Simulation summary

We ran RPBE on the Nb$_{2}$Se$_{3}$(010) surface in No. 11 (6.9 Å film) and found that its work function is 4.74 eV.

We ran DFT (PBEsol) on the hcp Fe(11-20) surface in No. 194 (3.6 Å film) (remark: doubtful) and found that its work function is 4.59 eV. In the lab, Fe (Im-3m) shows a work function of 4.5 eV (approximate value).

When a (111)-oriented film of Mg$_{3}$Cd (about 13 Å thick) is calculated with RPBE, the work function is 3.31 eV.

When the Fe$_{3}$Si(110) surface in No. 225 (4.0 Å film) is calculated with DFT (PBEsol), the work function is 4.75 eV.

We ran r²SCAN+D3(BJ) on the W$_{2}$MoSi$_{6}$(001) surface in No. 21 (13.2 Å film) and found that its work function is 4.19 eV.

We ran optB86b-vdW on the MoSi(001) surface in No. 198 (9.7 Å film) and found that its work function is 4.29 eV.

When the Mn(311) surface in No. 225 (13.6 Å film) is calculated with DFT (PBEsol) (remark: doubtful), the work function is 4.51 eV. When Mn (α, I-43m) is measured, the work function is 3.83 eV.

We ran DFT (PBEsol) on the NiHg$_{2}$CdPb$_{2}$(11-20) surface in No. 166 (4.6 Å film) and found that its work function is 4.11 eV.

When the Fe$_{2}$PtPd(110) surface in No. 47 (4.3 Å film) is calculated with DFT (PBEsol), the work function is 4.98 eV.

We ran DFT (PBEsol) on the Ni$_{2}$Ge(11-20) surface in No. 194 (7.9 Å film) and found that its work function is 4.99 eV.

When a (111)-oriented film of NiCu$_{2}$ (about 13 Å thick) is calculated with RPBE, the work function is 4.60 eV.

When the trigonal Te(0001) surface in No. 152 (8.0 Å film) is calculated with PBEsol+D3, the work function is 4.92 eV. In experiments on Te (A8, P3121), the work function is 4.76 eV (photoelectric).